DFT results

1. intermetallic Ir5Sn7 [I4mm]: DFT (r2SCAN) one-dimensional rms displacement of Ir atoms at 298 K 0.071 Å, one-dimensional rms displacement of Sn atoms at 298 K 0.074 Å
2. OsSbTe [P2_1/c]: DFT (r2SCAN) static k value 26